Simulation summary

Crystal & System & Method & Remark & Result \\
\hline
clean TiN(100) & bis(ethylcyclopentadienyl)ruthenium adsorbed on a full inhibitor layer of acetone (bound by acetone → C3H5O* + ½ H2; 3.4 per nm²), less one molecule per cell,, simulation cell cross-section 1.78 nm² & transition-state theory on optB88-vdW//r2SCAN+rVV10 & not checked against measurements; with estimated vibrations & Arrhenius activation energy E$_a$,des for desorption of the intact molecule, T = 250 °C 1.20 eV; decadic logarithm of the molecular desorption rate constant in s⁻¹ at 150 °C 3.9; decadic logarithm of the molecular desorption rate constant in s⁻¹ at 250 °C 6.6; decadic logarithm of the molecular desorption rate constant in s⁻¹ at 350 °C 8.5 \\
O-Ru(cymene)(chd·H)*-decorated amorphous HfO$_2$ (6.7 OH per nm²), made by O-H* + Ru(cymene)(chd) → O-Ru(cymene)(chd·H)* & reaction Ru(cymene)(chd·H)* + H2 → RuH(cymene)* + chd·H2, 1.19 nm² surface unit cell, gas-phase pressure of 10 Pa & transition-state theory on r2SCAN+rVV10 & not checked against measurements; a lower path may exist; an unconfirmed saddle; one patch of a glass that a learned potential made; with estimated vibrations & Arrhenius activation energy of the surface reaction starting from the adsorbed state at 250 °C 1.23 eV; log10(ν / s⁻¹) of the reaction out of the adsorbed state at 250 °C 12.6; log10 k$_{fwd}$ (k$_{fwd}$ in s⁻¹, adsorbed reactant) at 250 °C 0.7; log10 of the reactive sticking probability at 250 °C -13.1 \\